[r2SCAN+rVV10 shifted to the HSE06 gap] botallackite (copper oxychloride): refractive index for 589 nm light polarised at an angle of 19° to the a-axis = 1.80, refractive index (589 nm, 23° from c) = 1.86, index of refraction along b at a wavelength of 589 nm = 1.89; vs experimental value: refractive index 1.846 (botallackite, at 589 nm, greatest principal value)
[r2SCAN shifted to the HSE06 gap] tin(II) phosphate (space group P21/c, monoclinic): refractive index (589 nm, 28° from c) = 1.85, index of refraction along b at a wavelength of 589 nm = 1.87, refractive index for 589 nm light polarised at an angle of 31° to the a-axis = 1.91
[r2SCAN shifted to the HSE06 gap] PaO(AsO4) (space group C2/c, monoclinic): index of refraction along b at a wavelength of 589 nm = 1.77, refractive index along a* (λ = 589 nm) = 1.79, RI at 589 nm (along c) = 1.88
[r2SCAN+rVV10 shifted to the HSE06 gap] K2Ce2MnSe6 (space group C2/m, monoclinic): index of refraction along b at a wavelength of 589 nm = 2.02, refractive index (589 nm, 29° from c) = 2.38, refractive index for 589 nm light polarised at an angle of 12° to the a-axis = 2.54